Calculations on a freestanding anatase (I41/amd) TiO₂ (101) slab with 6 cation layers ((2×1) surface supercell, unpassivated, 1 Be_Ti + 1 V_O per 39 Å², dopants in the central layers) with r2SCAN on r2SCAN+rVV10 geometries (remark: not checked against measurements) yield a solution energy (taking up wurtzite BeO and giving off rutile TiO2) of 2.289 eV per Be and a magnitude of the change on doping in the vacuum-level step of 0.19 eV.